Relaxed structures from a DFT study of a Si vacancy near the interface of HfSiO4 on Si(001)

They can include metastable forms and reference structures, such as a clean host or a free molecule. Learned potentials proposed many of the starting structures, and made any amorphous part.

A periodic cell (H4Hf19O88Si122, charge -2), relaxed in r2SCAN:
233
Lattice="10.8885 0 0 0 10.8885 0 -1.2979 0.0441 32.6726" pbc="T T T"
O 9.31 1.456 0.147
O 1.257 3.959 0.082
O 3.642 6.844 0.075
Si 4.867 5.788 0.424
Si 5.651 10.252 0.404
Si 0.288 5.237 0.469
Si 8.153 2.516 0.637
Si 7.477 8.674 0.625
Si 10.405 0.365 0.702
Si 2.582 7.946 0.709
Si 2.333 2.904 0.765
Si 6.522 1.251 1.758
Si 9.37 4.2 1.754
Si 6.5 6.89 1.796
Si 3.88 9.553 1.847
Si 3.898 4.175 1.917
Si 9.234 9.595 1.898
Si 1.097 1.432 2.066
Si 1.146 6.753 2.064
Si 7.941 5.52 3.119
Si 5.252 2.712 3.168
Si 10.612 8.203 3.248
Si 2.531 0.027 3.263
Si 7.9 0.054 3.295
Si 10.634 2.87 3.315
Si 5.174 8.179 3.287
Si 2.557 5.462 3.398
Si 6.618 4.112 4.535
Si 3.877 1.421 4.619
Si 9.275 1.45 4.631
Si 9.251 6.849 4.607
Si 1.139 9.553 4.606
Si 6.553 9.559 4.647
Si 1.137 4.135 4.714
Si 3.876 6.858 4.72
Si -0.216 0.067 5.96
Si 5.221 0.056 6.012
Si 2.508 2.754 6.027
Si 7.94 2.797 5.999
Si 5.271 5.463 5.983
Si 10.645 5.525 6.011
Si 2.488 8.227 6.031
Si 7.925 8.209 6.011
Si 9.316 9.593 7.344
Si 1.142 1.392 7.383
Si 6.601 1.42 7.375
Si 3.878 4.143 7.367
Si 9.308 4.141 7.383
Si 6.586 6.838 7.392
Si 1.124 6.873 7.39
Si 3.853 9.595 7.394
Si 7.984 0.06 8.746
Si -0.206 2.777 8.748
Si 5.224 2.771 8.725
Si 2.515 5.525 8.742
Si -0.211 8.26 8.743
Si 2.496 0.053 8.775
Si 7.955 5.493 8.758
Si 5.221 8.221 8.755
Si 3.881 1.424 10.11
Si 9.36 1.401 10.149
Si 1.183 4.135 10.109
Si 6.573 4.123 10.1
Si 9.32 6.887 10.088
Si 6.599 9.597 10.113
Si 3.836 6.907 10.157
Si 1.148 9.583 10.164
Si -0.183 5.543 11.428
Si 5.216 0.055 11.484
Si 7.914 2.731 11.454
Si 2.552 2.781 11.495
Si 5.202 5.492 11.453
Si 7.971 8.231 11.473
Si -0.121 0.085 11.577
Si 2.53 8.31 11.597
Si 9.289 4.165 12.686
Si 6.563 6.858 12.787
Si 6.518 1.432 12.877
Si 3.941 4.101 12.882
Si 1.146 6.869 12.885
Si 9.326 9.596 12.865
Si 1.361 1.392 12.97
Si 3.838 9.78 13.01
Si -0.189 2.802 13.937
Si 7.893 5.425 14.076
Si 5.22 8.262 14.131
Si 2.525 5.458 14.202
Si 7.865 10.895 14.203
Si 5.057 2.592 14.345
Si -0.213 8.25 14.264
Si 2.872 0.428 14.931
Si 9.343 1.467 15.274
Si 1.112 4.031 15.435
Si 6.577 4.042 15.51
Si 3.901 6.864 15.522
Si 9.149 6.857 15.451
Si 1.214 9.607 15.63
Si 6.507 9.543 15.677
Si -0.46 5.292 16.59
Si 4.613 10.685 16.606
Si -0.262 0.169 16.71
Si 1.937 2.19 16.737
Si 8.339 2.997 16.734
Si 5.664 5.862 16.68
Si 7.321 7.574 16.843
Si 2.742 8.366 16.928
O 9.37 4.202 17.232
O 0.656 1.33 17.549
O 3.85 9.497 17.641
H 9.681 10.388 17.639
O 0.344 6.151 17.722
O 4.982 0.887 17.822
O 8.122 2.08 18.049
H 5.301 5.547 18.089
O 2.474 2.757 18.191
O 7.579 7.552 18.478
O 2.34 7.855 18.46
Hf 0.575 7.135 19.35
Si 4.616 0.977 19.393
O 3.019 0.543 19.602
O 9.88 8.52 19.742
O -0.406 0.433 19.806
Hf 1.414 2.007 19.758
Hf 8.765 1.733 19.872
Hf 3.209 9.333 19.862
O 9.755 5.866 19.973
O 4.988 2.399 20.06
O -0.187 3.236 20.055
O 7.451 0.378 20.202
O 1.228 9.239 20.16
O 4.163 5.046 20.267
Hf 8.206 7.279 20.301
O 5.151 10.512 20.258
O 8.258 3.633 20.43
Si -0.275 9.826 20.44
O 1.749 6.203 20.583
Si 9.668 4.364 20.669
O 3.984 7.711 20.725
O 2.608 3.077 20.924
Si 4.14 3.539 20.89
Si 3.312 6.22 21.008
O 7.553 8.994 21.192
Si 6.544 10.361 21.316
O 6.976 6.222 21.586
O 1.278 0.966 21.831
O 3.076 9.803 22.008
O -0.632 9.855 22.014
O 9.251 1.637 22.055
O 9.917 4.71 22.247
O 9.218 7.346 22.324
O 4.866 3.782 22.369
O 6.814 0.574 22.54
O 5.665 9.254 22.491
Si 2.567 0.33 22.645
O 3.471 6.226 22.601
O 3.746 1.369 22.876
Si 7.922 1.653 23.05
Hf 7.26 8.034 23.11
Hf 4.012 8.118 23.124
Hf -0.263 0.397 23.227
Hf 6.469 5.048 23.211
Si 9.585 6.005 23.175
O 7.243 3.094 23.316
O 5.673 6.981 23.784
O 1.978 7.99 23.91
O 1.771 0.043 24.048
O 8.169 5.832 23.99
Hf 4.55 2.676 24.108
O -0.037 6.155 24.154
O 8.794 0.967 24.29
O 7.765 9.119 24.625
Si 1.271 6.818 24.81
O 5.667 1.314 24.947
O -0.3 10.023 24.89
O 3.916 9.131 25.044
O 5.573 4.399 25.108
O 2.37 5.69 25.214
O 2.996 3.137 25.264
Hf 1.697 9.441 25.622
Hf 8.806 10.309 25.728
O 0.899 7.705 26.117
Si 2.502 4.391 26.162
Si 5.87 1.082 26.509
Si 4.483 9.221 26.567
O 7.4 0.666 26.888
O 9.797 1.169 26.913
O 1.051 4.246 26.909
O 5.612 8.128 26.984
O 5.018 10.693 26.951
Hf 5.681 4.403 27.126
O 1.181 10.63 27.139
O 5.576 2.473 27.253
O 3.568 4.6 27.406
O 3.135 9.085 27.443
O 8.964 9.184 27.366
O 7.604 4.686 27.681
Si 0.182 0.758 27.766
O 1.106 1.992 28.363
Si 5.78 7.628 28.542
Hf 8.384 1.074 28.632
O 5.185 6.113 28.595
O 9.553 3.193 28.844
Hf 0.585 4.077 28.75
Si 8.626 4.584 28.931
O 7.365 7.669 28.92
Si 8.46 8.88 28.86
O 3.517 0.823 29.006
O -0.942 5.597 29.022
O -0.603 0.275 29.139
O 7.824 10.249 29.441
Si 2.294 1.676 29.533
O 4.893 8.54 29.519
O 5.228 3.774 29.554
O 1.604 5.7 29.619
Hf 3.344 9.755 29.605
Hf 3.682 5.024 29.672
O 7.17 2.061 29.756
O 2.398 3.289 29.849
O -1.108 8.489 29.793
O 1.605 8.771 29.873
O 7.71 4.549 30.278
Si 6.549 3.386 30.411
Hf 0.165 7.002 30.372
O 1.566 0.663 30.579
Hf 0.188 10.093 30.709
O 3.866 10.239 31.518
O 3.977 5.394 31.561
O -0.932 6.087 31.715
H 6.619 8.308 31.933
O 6.162 3.192 31.959
O 0.434 8.415 32.026
O -1.006 10.793 32.049
H 1.733 2.248 32.337

A periodic cell (H4Hf19O88Si122, charge -2), relaxed in r2SCAN:
233
Lattice="10.8885 0 0 0 10.8885 0 -1.2979 0.0441 32.6726" pbc="T T T"
O 9.241 1.445 0.142
O 1.169 3.959 0.076
O 3.572 6.834 0.065
Si 4.807 5.79 0.427
Si 5.596 10.258 0.418
Si 0.223 5.256 0.455
Si 8.094 2.515 0.629
Si 7.405 8.67 0.63
Si 10.346 0.36 0.685
Si 2.532 7.947 0.72
Si 2.248 2.91 0.76
Si 9.294 4.211 1.738
Si 6.449 1.262 1.751
Si 6.418 6.897 1.804
Si 3.816 4.179 1.906
Si 3.813 9.562 1.851
Si 9.163 9.597 1.885
Si 1.012 1.438 2.061
Si 1.073 6.761 2.058
Si 7.852 5.515 3.109
Si 5.16 2.712 3.155
Si 10.523 8.2 3.235
Si 2.436 0.026 3.253
Si 7.818 0.054 3.281
Si 10.543 2.874 3.303
Si 5.089 8.181 3.291
Si 2.47 5.46 3.39
Si 6.516 4.117 4.521
Si 3.773 1.428 4.601
Si 9.175 1.458 4.617
Si 9.152 6.851 4.59
Si 1.033 9.557 4.592
Si 6.461 9.568 4.638
Si 1.04 4.138 4.701
Si 3.776 6.864 4.711
Si 10.557 0.067 5.945
Si 5.106 0.061 5.989
Si 2.402 2.757 6.015
Si 7.828 2.799 5.981
Si 5.164 5.465 5.97
Si 10.536 5.523 5.99
Si 2.374 8.23 6.011
Si 7.819 8.204 5.995
Si 6.468 1.432 7.346
Si 9.189 9.596 7.33
Si 1.024 1.393 7.36
Si 9.19 4.147 7.36
Si 3.763 4.154 7.355
Si 6.471 6.842 7.379
Si 1.004 6.878 7.362
Si 3.73 9.603 7.367
Si 7.818 0.056 8.712
Si -0.337 2.771 8.715
Si 5.105 2.783 8.712
Si 2.39 5.539 8.721
Si 7.832 5.489 8.743
Si 5.084 8.226 8.724
Si -0.338 8.252 8.713
Si 2.372 0.054 8.753
Si 3.749 1.435 10.084
Si 9.18 1.408 10.086
Si 1.05 4.137 10.064
Si 6.447 4.131 10.099
Si 3.713 6.922 10.14
Si 9.187 6.894 10.064
Si 1.013 9.574 10.129
Si 6.425 9.603 10.099
Si 2.43 2.811 11.449
Si -0.32 5.527 11.384
Si 5.068 5.506 11.44
Si 7.795 8.225 11.428
Si -0.353 0.05 11.467
Si 5.069 0.093 11.495
Si 7.766 2.712 11.453
Si 2.388 8.313 11.585
Si 9.14 4.172 12.654
Si 1.079 1.41 12.765
Si 1.014 6.834 12.834
Si 6.41 6.886 12.788
Si 9.107 9.596 12.813
Si 6.36 1.448 12.922
Si 3.837 4.096 12.867
Si 3.697 9.793 13.023
Si -0.346 2.813 13.912
Si 7.739 5.4 14.061
Si -0.458 8.163 14.115
Si 2.432 5.46 14.172
Si 5.108 8.299 14.19
Si 7.703 10.886 14.239
Si 4.907 2.617 14.394
Si 2.325 0.357 14.511
Si 9.189 1.488 15.259
Si 1.078 3.951 15.382
Si 9.098 6.73 15.399
Si 0.884 9.529 15.409
Si 6.472 4.04 15.544
Si 3.789 6.873 15.515
Si 6.497 9.419 15.777
Si -0.42 0.13 16.617
Si 1.9 2.044 16.583
Si -0.44 5.252 16.571
Si 5.57 5.876 16.696
Si 2.609 8.568 16.66
O 3.5 9.974 16.696
Si 8.284 3.023 16.78
Si 7.364 7.455 16.846
O 9.355 4.215 17.246
O 0.657 1.187 17.372
Si 4.959 10.025 17.543
O 0.39 6.207 17.616
H 9.592 10.403 17.646
O 5.251 0.738 18.024
O 2.536 2.53 18.018
O 8.164 2.089 18.097
H 5.187 5.561 18.097
O 2.378 8.195 18.279
O 7.697 7.469 18.469
Hf 0.716 7.225 19.23
Si 4.801 0.976 19.553
O 3.184 0.559 19.699
Hf 1.562 1.971 19.738
O 10 8.554 19.72
O -0.238 0.442 19.795
Hf 8.905 1.733 19.889
Hf 3.393 9.34 19.916
O -0.021 3.24 20.014
O 9.929 5.892 19.95
O 5.146 2.446 20.122
O 1.365 9.217 20.232
O 7.618 0.372 20.291
O 4.337 5.066 20.302
Hf 8.345 7.273 20.302
O 8.434 3.646 20.424
O 1.96 6.272 20.362
Si -0.127 9.83 20.454
O 5.277 10.606 20.537
Si 9.845 4.384 20.639
O 4.199 7.717 20.698
O 2.729 3.11 20.848
Si 4.267 3.567 20.924
Si 3.462 6.266 20.966
O 7.655 8.964 21.224
Si 6.703 10.363 21.424
O 7.128 6.187 21.591
O 1.409 0.957 21.841
O -0.539 9.881 22.016
O 9.408 1.661 22.071
O 3.217 9.79 22.094
O -0.797 4.723 22.224
O 9.354 7.341 22.318
O 4.943 3.815 22.426
O 7.001 0.555 22.645
O 3.472 6.292 22.565
O 5.815 9.235 22.603
Si 2.692 0.331 22.675
O 3.837 1.415 22.874
Si 8.092 1.673 23.08
Hf 7.385 7.986 23.132
Hf -0.13 0.403 23.241
Hf 6.609 5.022 23.216
Si 9.723 6 23.164
Hf 4.127 8.125 23.173
O 7.404 3.108 23.317
O 5.773 6.919 23.777
O 8.307 5.828 23.986
O 2.075 8.017 23.966
O 1.887 0.069 24.083
Hf 4.581 2.712 24.156
O 0.08 6.153 24.168
O 8.964 1.004 24.323
O 7.909 9.09 24.632
Si 1.364 6.837 24.844
O -0.19 10.025 24.909
O 5.696 1.332 24.961
O 5.656 4.379 25.133
O 4.016 9.138 25.075
O 2.468 5.711 25.249
O 3.018 3.144 25.302
Hf 1.774 9.452 25.652
Hf 8.904 10.313 25.73
Si 2.543 4.408 26.194
O 0.973 7.713 26.152
Si 5.932 1.091 26.516
Si 4.559 9.237 26.599
O 7.468 0.675 26.864
O -1.03 1.181 26.927
O 1.086 4.281 26.927
O 5.681 8.142 27.02
O 5.083 10.71 26.988
Hf 5.727 4.407 27.154
O 1.234 10.624 27.19
O 5.646 2.476 27.276
O 3.61 4.599 27.437
O 9.013 9.192 27.375
O 3.201 9.097 27.462
O 7.64 4.707 27.709
Si 0.233 0.765 27.79
O 1.147 2.011 28.379
Hf 8.423 1.091 28.625
O 5.213 6.135 28.624
Si 5.822 7.643 28.58
Hf 0.615 4.094 28.766
O 9.585 3.207 28.862
Si 8.495 8.897 28.865
O 3.542 0.834 29.04
Si 8.658 4.595 28.961
O -0.913 5.61 29.045
O 7.407 7.68 28.957
O -0.574 0.295 29.156
O 7.851 10.268 29.429
O 5.258 3.792 29.542
O 4.929 8.56 29.547
Si 2.32 1.693 29.562
O 1.63 5.718 29.63
Hf 3.363 9.759 29.607
Hf 3.706 5.041 29.68
O 7.2 2.07 29.754
O -1.076 8.512 29.801
O 2.425 3.306 29.876
O 1.621 8.785 29.896
O 7.736 4.547 30.306
Si 6.567 3.387 30.408
Hf 0.183 7.02 30.385
O 1.574 0.693 30.607
Hf 0.201 10.116 30.73
O 3.837 10.24 31.529
O 3.965 5.405 31.579
O -0.952 6.117 31.712
O 6.128 3.188 31.941
H 6.533 8.3 31.936
O 0.405 8.44 32.037
O -1.04 10.807 32.04
H 1.645 2.249 32.336

A periodic cell (H4Hf19O88Si122, charge -1, net moment 1 μB), relaxed in r2SCAN:
233
Lattice="10.8885 0 0 0 10.8885 0 -1.2979 0.0441 32.6726" pbc="T T T"
O 9.213 1.423 0.145
O 1.163 3.933 0.074
O 3.55 6.807 0.069
Si 4.788 5.768 0.443
Si 0.214 5.224 0.465
Si 5.59 10.241 0.456
Si 8.072 2.495 0.64
Si 7.392 8.644 0.634
Si 10.318 0.341 0.692
Si 2.517 7.921 0.735
Si 2.24 2.881 0.757
Si 9.288 4.18 1.742
Si 6.443 1.237 1.771
Si 6.409 6.869 1.805
Si 3.806 4.147 1.91
Si 3.803 9.527 1.865
Si 9.152 9.565 1.886
Si 1.003 1.408 2.054
Si 1.065 6.727 2.069
Si 7.845 5.483 3.103
Si 5.15 2.681 3.16
Si 10.514 8.17 3.233
Si 2.422 10.88 3.246
Si 7.816 0.02 3.286
Si 10.538 2.84 3.3
Si 5.082 8.146 3.294
Si 2.465 5.425 3.393
Si 6.517 4.082 4.514
Si 3.764 1.383 4.589
Si 9.179 1.42 4.613
Si 9.146 6.815 4.58
Si 1.027 9.523 4.587
Si 6.458 9.53 4.632
Si 1.038 4.099 4.694
Si 3.777 6.823 4.711
Si 10.557 0.03 5.944
Si 5.101 0.02 5.974
Si 2.398 2.707 5.996
Si 7.832 2.761 5.967
Si 5.168 5.423 5.962
Si 10.533 5.485 5.973
Si 2.371 8.192 5.997
Si 7.815 8.165 5.982
Si 6.472 1.388 7.319
Si 3.769 4.09 7.324
Si 9.196 4.107 7.344
Si 1.004 6.834 7.339
Si 9.187 9.549 7.314
Si 1.027 1.358 7.355
Si 6.479 6.798 7.366
Si 3.732 9.558 7.351
Si 2.378 0.011 8.733
Si -0.329 2.744 8.707
Si 5.121 2.736 8.686
Si 2.389 5.465 8.667
Si 7.85 5.451 8.726
Si -0.343 8.2 8.688
Si 5.085 8.175 8.702
Si 7.811 10.898 8.684
Si 9.184 1.358 10.042
Si 3.771 1.389 10.054
Si 1.051 4.124 10.061
Si 6.466 4.087 10.068
Si 3.712 6.822 10.072
Si 9.205 6.838 10.06
Si 1.013 9.525 10.082
Si 6.434 9.544 10.074
Si 7.808 2.691 11.41
Si 2.449 2.774 11.4
Si -0.286 5.521 11.426
Si 5.101 5.471 11.41
Si 7.823 8.185 11.404
Si -0.364 10.88 11.415
Si 2.344 8.158 11.473
Si 5.057 10.9 11.466
Si 1.083 1.367 12.661
Si 9.191 4.117 12.656
Si 6.451 1.341 12.829
Si 3.793 4.129 12.825
Si 6.451 6.835 12.768
Si 9.179 9.491 12.793
Si 0.962 6.902 12.923
Si 3.657 9.55 12.855
Si -0.292 2.739 13.907
Si 7.835 5.417 14.043
Si 2.258 0.027 14.233
Si 5.164 2.753 14.207
Si 2.42 5.496 14.18
Si 5.124 8.241 14.159
Si 7.816 10.835 14.169
Si -0.311 8.388 14.325
Si 9.457 1.205 15.256
Si 1.054 4.003 15.361
Si 9.115 6.836 15.395
Si 3.741 1.383 15.478
Si 6.679 3.989 15.534
Si 3.88 6.805 15.541
Si 6.525 9.467 15.69
Si 0.452 10.675 15.869
Si -0.491 5.262 16.528
Si 8.488 2.811 16.731
Si 5.672 5.787 16.7
Si 2.007 2.345 16.759
Si 2.837 8.579 16.806
Si 4.953 10.81 16.848
O 1.048 1.016 16.909
Si 7.343 7.491 16.869
H 0.239 9.66 16.945
O 9.423 4.1 17.184
O 3.944 9.647 17.626
O 0.306 6.128 17.662
O 5.385 0.867 18.131
O 8.236 1.991 18.091
H 5.281 5.446 18.09
O 2.12 8.205 18.24
O 2.142 2.839 18.306
O 7.625 7.51 18.502
Hf 0.595 7.176 19.236
Si 4.792 1.024 19.619
O 3.162 0.673 19.654
O 9.923 8.57 19.732
O -0.294 0.469 19.778
Hf 3.214 9.432 19.835
Hf 8.848 1.735 19.941
Hf 1.496 2.101 20.023
O 9.812 5.895 20.014
O 4.156 7.75 20.12
O -0.135 3.263 20.189
O 7.532 0.392 20.313
O 5.098 2.471 20.251
O 4.337 5.069 20.262
O 1.939 6.263 20.284
Hf 8.255 7.301 20.347
O 1.289 9.249 20.289
O 8.308 3.644 20.443
Si -0.214 9.858 20.449
O 5.213 10.555 20.477
Si 9.694 4.402 20.728
Si 3.497 6.385 20.733
Si 4.244 3.642 21.016
O 2.702 3.201 21.085
O 7.596 8.99 21.27
Si 6.628 10.371 21.436
O 7.058 6.224 21.663
O 1.375 0.951 21.91
O -0.617 9.915 22.015
O 9.341 1.659 22.117
O 3.166 9.765 22.058
O 9.924 4.741 22.308
O 3.572 6.573 22.32
O 9.29 7.38 22.367
O 4.895 3.896 22.514
O 5.732 9.248 22.607
Si 2.661 0.29 22.723
O 6.91 0.573 22.658
O 3.817 1.363 22.932
Si 8.02 1.67 23.122
Si 9.646 6.048 23.232
Hf 7.331 8.004 23.185
Hf -0.195 0.376 23.298
Hf 6.556 5.048 23.322
Hf 4.11 8.2 23.304
O 7.336 3.111 23.374
O 5.718 6.959 23.881
O 2.062 7.993 24.028
O 8.239 5.912 24.074
O 1.843 10.891 24.111
Hf 4.568 2.688 24.201
O 0.034 6.174 24.194
O 8.896 0.985 24.355
O 7.821 9.132 24.669
Si 1.332 6.814 24.888
O -0.249 9.999 24.945
O 5.669 1.308 25.018
O 5.618 4.384 25.18
O 2.433 5.661 25.221
O 3.963 9.198 25.164
O 3.003 3.112 25.336
Hf 1.732 9.426 25.721
Hf 8.852 10.311 25.79
Si 2.516 4.385 26.213
O 0.955 7.671 26.211
Si 5.899 1.093 26.579
Si 4.516 9.261 26.69
O 7.433 0.671 26.921
O 1.057 4.27 26.939
O -1.068 1.174 26.955
O 5.642 8.16 27.071
O 5.045 10.726 27.078
Hf 5.698 4.416 27.214
O 1.19 10.623 27.217
O 5.613 2.486 27.312
O 8.971 9.167 27.408
O 3.575 4.605 27.454
O 3.15 9.095 27.528
O 7.615 4.709 27.744
Si 0.195 0.769 27.822
O 1.118 2.008 28.402
Si 5.788 7.646 28.628
Hf 8.394 1.089 28.678
O 5.175 6.139 28.653
Hf 0.587 4.09 28.785
O 9.557 3.199 28.894
Si 8.463 8.884 28.906
Si 8.633 4.591 28.995
O 7.373 7.671 29.002
O 3.521 0.837 29.071
O -0.937 5.603 29.066
O -0.603 0.291 29.186
O 7.826 10.259 29.468
Si 2.294 1.689 29.586
O 5.236 3.801 29.554
O 1.604 5.711 29.646
O 4.896 8.563 29.595
Hf 3.667 5.039 29.706
Hf 3.332 9.768 29.671
O 7.16 2.067 29.787
O -1.1 8.501 29.826
O 2.394 3.302 29.899
O 1.599 8.769 29.935
O 7.709 4.542 30.338
Si 6.533 3.39 30.436
Hf 0.162 7.01 30.413
O 1.555 0.669 30.618
Hf 0.175 10.097 30.752
O 3.949 5.385 31.596
O 3.819 10.249 31.571
O -0.973 6.096 31.728
H 6.513 8.283 31.936
O 6.089 3.182 31.966
O -1.073 10.792 32.045
O 0.374 8.425 32.067
H 1.643 2.224 32.335

A periodic cell (H4Hf19O88Si122, charge -1, net moment 1 μB), relaxed in r2SCAN:
233
Lattice="10.8885 0 0 0 10.8885 0 -1.2979 0.0441 32.6726" pbc="T T T"
O 9.303 1.422 0.149
O 1.263 3.921 0.082
O 3.641 6.81 0.083
Si 4.87 5.758 0.43
Si 5.661 10.228 0.43
Si 0.3 5.202 0.467
Si 8.155 2.49 0.638
Si 7.479 8.639 0.626
Si 10.4 0.334 0.708
Si 2.585 7.915 0.716
Si 2.339 2.865 0.761
Si 6.533 1.219 1.768
Si 9.382 4.163 1.752
Si 6.507 6.853 1.795
Si 3.905 4.134 1.914
Si 3.888 9.512 1.856
Si 9.238 9.554 1.896
Si 1.103 1.393 2.063
Si 1.154 6.713 2.066
Si 7.948 5.477 3.11
Si 5.257 2.67 3.168
Si 10.616 8.158 3.242
Si 7.909 0.012 3.295
Si 10.642 2.828 3.312
Si 5.181 8.133 3.287
Si 2.533 10.869 3.258
Si 2.564 5.416 3.394
Si 6.631 4.066 4.526
Si 3.885 1.366 4.609
Si 9.289 1.402 4.625
Si 9.258 6.799 4.596
Si 1.146 9.502 4.598
Si 6.562 9.511 4.639
Si 1.149 4.085 4.708
Si 3.887 6.807 4.714
Si -0.207 0.013 5.95
Si 2.519 2.695 6.011
Si 7.952 2.748 5.988
Si 5.283 5.41 5.97
Si -0.238 5.47 5.998
Si 2.495 8.172 6.02
Si 7.93 8.154 5.994
Si 5.228 10.89 6.003
Si 3.9 4.072 7.341
Si 9.324 9.531 7.322
Si 1.156 1.334 7.367
Si 6.615 1.364 7.356
Si 9.321 4.086 7.374
Si 1.136 6.808 7.372
Si 6.6 6.781 7.377
Si 3.862 9.533 7.381
Si -0.19 2.714 8.732
Si 5.249 2.716 8.71
Si 2.528 5.436 8.706
Si 7.963 5.435 8.747
Si -0.211 8.188 8.711
Si 5.226 8.151 8.738
Si 7.996 10.887 8.72
Si 2.511 10.885 8.758
Si 9.368 1.343 10.123
Si 3.902 1.371 10.087
Si 1.203 4.062 10.095
Si 6.595 4.061 10.098
Si 3.859 6.786 10.117
Si 9.332 6.824 10.072
Si 1.146 9.511 10.114
Si 6.606 9.536 10.078
Si 7.941 2.672 11.447
Si -0.171 5.461 11.402
Si 7.965 8.171 11.437
Si 5.261 0.024 11.454
Si 2.603 2.736 11.49
Si 5.212 5.395 11.47
Si 2.499 8.16 11.49
Si -0.133 10.885 11.53
Si 9.347 4.075 12.692
Si 6.595 6.777 12.761
Si 9.3 9.535 12.829
Si 3.896 9.55 12.809
Si 1.368 1.314 12.887
Si 6.55 1.394 12.888
Si 1.143 6.777 12.859
Si 3.978 4.003 12.954
Si -0.142 2.702 13.974
Si 7.941 5.373 14.062
Si 5.247 8.174 14.113
Si 2.554 5.426 14.209
Si -0.281 8.143 14.186
Si 7.886 10.854 14.2
Si 2.771 10.885 14.428
Si 5.161 2.525 14.456
Si 9.333 1.44 15.315
Si 1.087 4.054 15.421
Si 1.131 9.535 15.446
Si 6.625 4.063 15.524
Si 3.888 6.863 15.544
Si 9.085 6.859 15.452
Si 6.406 9.6 15.626
Si 4.495 0.069 16.443
Si -0.49 5.318 16.599
Si -0.147 0.187 16.658
Si 5.655 5.865 16.692
Si 8.351 3.006 16.765
Si 7.248 7.636 16.848
Si 2.693 8.483 16.811
Si 1.968 2.444 16.967
O 9.405 4.19 17.262
O 3.702 9.722 17.432
O 0.824 1.296 17.48
O 0.331 6.181 17.703
H 9.941 10.321 17.653
O 4.904 1.014 17.781
O 8.135 2.091 18.076
H 5.313 5.518 18.095
O 2.158 8.096 18.324
O 2.255 3.078 18.431
O 7.554 7.618 18.468
Hf 0.537 7.208 19.315
Si 4.584 1.066 19.374
O 2.978 0.671 19.585
O -0.416 0.511 19.844
O 9.846 8.597 19.752
Hf 3.148 9.438 19.795
Hf 8.744 1.795 19.925
Hf 1.386 2.115 19.976
O 9.723 5.934 19.976
O 4.945 2.474 20.073
O -0.241 3.297 20.137
O 7.423 0.441 20.214
O 4.186 5.078 20.219
O 1.2 9.295 20.225
O 5.115 10.596 20.228
Hf 8.17 7.35 20.307
O 4.058 7.77 20.266
O 8.208 3.703 20.448
O 1.812 6.304 20.441
Si -0.302 9.891 20.468
Si 9.609 4.444 20.697
Si 3.396 6.372 20.808
Si 4.134 3.623 20.932
O 2.605 3.165 21.101
O 7.516 9.056 21.194
Si 6.507 10.423 21.309
O 6.959 6.293 21.612
O 1.283 1 21.901
O 3.073 9.811 21.998
O -0.671 9.921 22.041
O 9.228 1.69 22.099
O 9.872 4.787 22.268
O 9.197 7.418 22.333
O 4.863 3.872 22.401
O 3.542 6.487 22.398
O 5.625 9.302 22.479
O 6.789 0.612 22.554
Si 2.579 0.33 22.688
O 3.769 1.361 22.911
Si 7.897 1.681 23.091
Hf 7.243 8.087 23.117
Si 9.566 6.085 23.197
Hf 4.024 8.227 23.227
Hf -0.276 0.421 23.288
Hf 6.457 5.11 23.257
O 7.191 3.113 23.364
O 5.663 7.039 23.835
O 8.155 5.911 24.016
O 1.991 8.015 23.968
Hf 4.602 2.685 24.117
O 1.777 10.914 24.082
O -0.05 6.221 24.165
O 8.776 0.985 24.322
O 7.739 9.166 24.635
Si 1.273 6.832 24.841
O -0.31 10.038 24.93
O 5.681 1.306 24.979
O 5.579 4.446 25.128
O 3.919 9.185 25.113
O 2.368 5.676 25.178
O 3.041 3.144 25.265
Hf 1.692 9.444 25.681
Hf 8.789 10.322 25.769
Si 2.518 4.393 26.156
O 0.916 7.694 26.168
Si 5.872 1.102 26.547
Si 4.487 9.256 26.639
O 7.398 0.675 26.926
O 9.794 1.168 26.937
O 1.066 4.24 26.9
O 5.622 8.162 27.029
O 5.011 10.729 27.013
Hf 5.688 4.434 27.15
O 1.168 10.621 27.191
O 5.582 2.505 27.263
O 3.571 4.625 27.406
O 8.95 9.178 27.387
O 3.132 9.096 27.494
O 7.61 4.705 27.699
Si 0.174 0.764 27.8
O 1.108 1.997 28.378
O 5.181 6.129 28.614
Si 5.781 7.642 28.584
Hf 8.382 1.08 28.669
Hf 0.59 4.082 28.745
O 9.555 3.199 28.858
Si 8.631 4.591 28.949
Si 8.458 8.88 28.888
O 3.53 0.833 29.032
O -0.935 5.602 29.028
O 7.366 7.669 28.962
O -0.61 0.287 29.174
Si 2.298 1.68 29.548
O 7.825 10.25 29.468
O 5.233 3.788 29.56
O 1.608 5.7 29.619
O 4.892 8.552 29.56
Hf 3.341 9.768 29.646
Hf 3.679 5.029 29.68
O 7.161 2.066 29.778
O -1.101 8.489 29.807
O 2.397 3.294 29.859
O 1.61 8.759 29.9
O 7.714 4.552 30.296
Si 6.546 3.396 30.427
Hf 0.17 6.994 30.381
O 1.576 0.645 30.581
Hf 0.192 10.078 30.721
O 3.984 5.375 31.57
O 3.865 10.243 31.551
O -0.92 6.06 31.719
H 6.616 8.278 31.932
O 6.16 3.188 31.975
O 0.432 8.396 32.044
O -1.005 10.768 32.06
H 1.741 2.207 32.337
